- TaZn (space group P4/mmm): PBEsol lowest ω_opt(Γ) (< 0 if imaginary) 161.9 1/cm, e-ph resistivity at 300 K (I ∥ ab) 8.047 μΩ cm, ρ_c (phonon-limited, 300 K) 34.17 μΩ cm, EPC constant λ 0.413, electronic MFP λ_e (T = 300 K) 11.21 nm
- wurtzite MgTe, -2% axial strain in the [112̄0] direction: PBEsol static dielectric constant κ 8 [experiment: unstrained MgTe (β, wurtzite, P63mc): static permittivity 6.1]